First-principles data

compound, case, method, remark, mean reaction energy of the molecules added between 4 and 4.7 per nm² [eV], mean reaction energy of the molecules added between 4.7 and 5.4 per nm² [eV]
clean (111) surface of copper, "inhibitor layer of thiophene (bound by thiophene → C4H3S* + ½ H2), surface cell area 1.48 nm²", optB88-vdW//r2SCAN+rVV10, r2SCAN+rVV10 missed its lab check on layers' densities and losses; the full layer is unfavourable at 200 °C and 100 Pa, 0.03, 1.27